At the r2SCAN+rVV10 level, ReSeTe in P-3m1 shows a calculated energy gap of 0.0 eV. At the r2SCAN meta-GGA level, BiIn3 in Fm-3m (in the Li3Bi lattice) (remark: doubtful) shows a density of states within about 0.2 eV of the Fermi energy of 0.489 states/eV per atom and a ⟨v_F⟩ of 11.52 10⁵ m/s. According to HSE06 hybrid DFT, Bi2AgS3Br in P21/m (uniaxial strain ∥ [100]: +2.4%) has a calculated energy gap of 1.3 eV. According to MACE-MPA-0+D3(BJ) (machine-learned potential), trigonal elemental selenium in P3221 (remark: doubtful: it relaxed to a cell whose proportions differ from the given one's by over 8%) has a lowest Γ-point phonon frequency excluding acoustic modes (imaginary reported as negative) of 84.13 cm⁻¹. According to LAK, ordered Cd0.5Zn0.5S0.5Se0.5 in P3m1 (+3.6% [0001] uniaxial strain, lateral dimensions fixed) has a m_e* of 0.16 m₀. At the DFT (PBEsol) level, ordered Mg0.25Zn0.75S in Pm (+2.4% [010] uniaxial strain, lateral dimensions fixed) shows a ⟨d_NN⟩ of 2.346 Å, a shortest S–neighbor distance in the first coordination shell of 2.315 Å and a longest S bond length in the first coordination shell of 2.458 Å. At the DFT-LDA level, a free-standing 2D crystal of CdI2 (cadmium diiodide) (under an in-plane biaxial strain of +3%) shows an electron affinity χ of 4.1 eV. At the B3LYP level, CuLi3O3 in P42/mnm (-3% (001) biaxial strain) shows a calculated minimum direct energy gap of 3.169 eV. At the DFT (PBEsol) level, HgZnSe2 in R3m (+2% biaxial strain in the (0001) plane) shows a strain energy of 5.221 meV/atom and a mean in-plane normal stress in the tension-positive convention of 1.782 GPa. According to PET-OMAD-S (machine-learned potential), Ta3SiC4 in P-43m (shear strain of +0.75% between the [001] and [110] directions) has a strain energy of 0.132 meV/atom and a shear stress component of 0.535 GPa. According to SevenNet-l3i5+D3(BJ) (machine-learned potential), BaAl2PbO6 in R32 has a volume of 11 Å3/atom. At the PET-OMat-S (machine-learned potential) level, Al2PAs in P-4m2 shows a G_H of 42.58 GPa, a VRH-averaged elastic modulus E of 107.1 GPa, a second-order elastic constant C11 of 139.3 GPa, a second-order elastic constant C12 of 28.21 GPa, a second-order elastic constant C13 of 54.17 GPa and a second-order elastic constant C33 of 112.7 GPa.